{"formula": "Ag2ClBr", "sg": "Imma", "case": "+3.6% biaxial strain in the (001) plane", "xc": "SCAN", "calculated bandgap [eV]": 1.03}